DFT results

ordered In$_{0.6}$Ga$_{0.4}$Te (I4/mmm), (110) surface plane, d$_{slab}$ = 9.1 Å; HSE (remark: doubtful: it includes the strain energy of another functional's geometry); surface energy σ: 0.21 J/m²
HfZrVN3 (Imm2), (010) surface, 8.9 Å film; r²SCAN; work function φ: 2.11 eV
Cu$_3$GaMg$_2$ (P6$_3$/mmc), Sn$_\text{Ga}$ center, doped with 16.7% tin; r²SCAN; mean density of states in a window of roughly ±0.4 eV centred on E$_F$: 0.248 states/eV per atom
half-Heusler GePtTi (F$\bar{4}$3m), Zn$_\text{Ti}$ center, on 1 of 8 sublattice sites; r²SCAN; energy of substitution: 2.73 eV
Au$_2$Nb (P6/mmm), In$_\text{Au}$ center, on 1 of 18 sublattice sites; AM05 (remark: doubtful: it includes the strain energy of another functional's geometry); energy of substitution: 0.75 eV
Hf$_2$O$_8$TiV (Pmmm), Er$_\text{Hf}$ center (site 1 of 2), on 1 of 6 sublattice sites; GGA-PBEsol; mean density of states in a window of roughly ±0.4 eV centred on E$_F$: 0.273 states/eV per atom; spin polarisation near the Fermi level: 35.89 %; net spin magnetisation per cell: 4.99 μB; largest on-site spin moment: 2.858 μB
Mg$_2$Pb$_3$S$_4$Se (R$\bar{3}$m), (11$\bar{2}$0) surface plane, d$_{slab}$ = 4.0 Å; r²SCAN; surface energy σ: 0.22 J/m²
H$_6$KRuY (F$\bar{4}$3m), Ba$_\text{K}$ center, on 1 of 8 sublattice sites; r²SCAN; energy of substitution: -0.03 eV